Computed values

- initially bare amorphous InGaZnO4, then modified (O replaced by 2 F: 3.4 per nm²), recoil ejection of ZnF from the surface, kick along the outward normal to the group ZnF as a whole with ligands that it shared with its neighbours, which has 2 Zn-O, 2 Zn-F and 1 F-Ga bonds to the surface and whose Zn lies 1.20 Å below the highest atom, 1.16 nm² cell at 0 K: r2SCAN molecular dynamics (remark: not checked against measurements; a learned potential made the glass) kinetic energy left in the outward centre-of-mass motion of ZnF₂ once free of the surface, estimated for a recoil of 12.54 eV 5.16 eV
- N vacancy close to the SiO₂/GaN interface for the two polar orientations of GaN, GaN (0001̄) N-face against SiO₂, interface 2, 5.9 Å into GaN, site bonded to 4 Ga: HSE (remark: one site in one model) minimum Ga–Ga distance across the vacancy (q = +2) 3.45 Å, Hirshfeld spin on the main spin-bearing atom, Ga, q = +2 0.17 Bohr magnetons
- gaseous ReBr5, name: rhenium pentabromide: binary-encounter-Bethe (BEB) theory on G0W0 levels//ωB97X-D3(BJ) (remark: not checked against measurements) electron-impact ionization rate constant (Maxwellian EEDF, Te = 2 eV) 1.1e-15 m³/s, electron-impact ionization rate constant (Maxwellian EEDF, Te = 3 eV) 8.2e-15 m³/s, electron-impact ionization rate constant (Maxwellian EEDF, Te = 5 eV) 4.9e-14 m³/s, electron-impact ionization rate constant (Maxwellian EEDF, Te = 10 eV) 2.3e-13 m³/s
- gas-phase ligand exchange Ti(CH3)2Cp2 + Si2H6 → TiH(CH3)Cp2 + CH3SiH2SiH3: ωB97X-D3(BJ) reacting Ti-C bond length in reactant 1 2.14 Å, MBO(Ti–C) for the reacting bond in the first reactant 1.11, Hirshfeld charge of Ti in the first reactant 0.34 e, length of the reacting Si–H bond in the second reactant 1.49 Å, Si–H Mayer bond order in the second reactant (reacting bond) 0.95, Hirshfeld atomic charge of Si at the reaction center in reactant 2 0.2 e
- overlayer of Al₂O₃ on (001)-oriented GaAs terminated by gallium atoms, O atom (bonded to 1 Al at 1.81 Å and 2 Ga at 1.91 Å; 1.9 Å from the defect's centre; 0.3 Å into the amorphous Al2O3 from the interface) at a Ga dangling bond (backed by two As and one O) (charge 0; spin moment 1 μB; 0.5 Å into the GaAs from the interface) in a stack: HSE06 ΔSCF (remark: atoms' shifts narrowly missed their lab check; one small model of the interface; the mean of any spin-split line) O 1s chemical shift relative to the same atom in the absence of the defect -0.19 eV
- amorphous Ga-Zn mixed oxide with a molar Ga-to-Zn ratio of 1:2, O atom (bonded to 1 Ga and 3 Zn; 3.48 Å from the defect) at an O vacancy holding two H (charge 0; as two H on metals; the missing O was bonded to 1 Ga and 3 Zn; nearest metals Zn at 2.0 Å, Ga at 2.2 Å, Zn at 2.3 Å, Zn at 2.3 Å and Ga at 3.3 Å): HSE06 on r2SCAN geometries (remark: such values missed their lab check; a learned potential made the glass) nuclear quadrupole coupling constant C_Q of ¹⁷O 3.49 MHz
- bare bixbyite In2O3(111), etch step *In + *OH + HF(g) → *In-F + H2O(g) (HF turning OH into H2O; once the site has reacted with 1 HF), 1.78 nm² cell: rev-vdW-DF2//r2SCAN+rVV10 (remark: not checked against measurements) pre-reaction adsorption energy (negative = favorable) -1.02 eV, ΣE(isolated products) − ΣE(isolated reactants) -0.13 eV, E(adsorbed products) − E(separated reactants) -0.40 eV, desorption energy of the gas-phase product 0.27 eV
- amorphous In-Ga-Zn-O (In:Ga:Zn = 1:3:6), 12 O atoms (those within 4 Å of the defect) at interstitial H (charge -1; as H on metal; nearest metals In at 1.8 Å, Zn at 1.9 Å, Zn at 2.5 Å, Zn at 3.0 Å and Zn at 3.0 Å): r²SCAN (remark: not checked against measurements; a learned potential made the glass; usually not the lowest form at this charge; without the cell's charged background, about 0.2 eV higher per unit of positive charge) mean initial-state chemical shift in O 1s binding energy with respect to the same sites in the defect-free host -0.15 eV